| formula | space group | case | theory | remark | result |
|---|---|---|---|---|---|
| monoclinic Sn<sub>3</sub>Pb<sub>4</sub>Se<sub>2</sub>Te<sub>5</sub> | Cm | V<sub>Te</sub><sup>0</sup> (site 5 of 5), 42-atom cell | LDA | - | calculated energy of the lowest unoccupied state relative to the highest occupied state 0.000 eV |
| Ca2SnO4 | Imma | V substituting for Sn, 1 in 4 | LDA | - | calculated energy of the lowest unoccupied state relative to the highest occupied state 0.435 eV |
| tetragonal sodium neptunium oxide (Na<sub>4</sub>NpO<sub>5</sub>) | I4/m | - | TPSSh | - | calculated energy of the lowest unoccupied state relative to the highest occupied state 2.968 eV; maximum atom-resolved spin moment 1.209 μ_B |
| Ga3AlBAs5 | Imm2 | Pb substituting for Al, 1 in 5 | HSE06 | - | calculated energy of the lowest unoccupied state relative to the highest occupied state 0.000 eV |
| stannite Cu2CdSnS4 | I-42m | Ag substituting for Cu, 1 in 8 | HSE06 | - | calculated energy of the lowest unoccupied state relative to the highest occupied state 1.123 eV |
| HfCrRuAl | F-43m | neutral Al vacancy, 32-atom cell | PBEsol | doubtful: the moment doesn't fit the electron count, so bands are partly filled on this k-mesh | calculated energy of the lowest unoccupied state relative to the highest occupied state 0.000 eV |
| LiZn2AlO4 | I-42m | Pb substituting for Al, 1 in 5 | HSE06 | - | calculated energy of the lowest unoccupied state relative to the highest occupied state 0.929 eV; M<sub>tot</sub> per cell 1 μ_B; maximum atom-resolved spin moment 0.172 μ_B |
| rhombohedral SbP | R3m | V<sub>P</sub><sup>0</sup>, 32-atom cell | HSE06+D3(BJ) | - | calculated energy of the lowest unoccupied state relative to the highest occupied state 0.000 eV |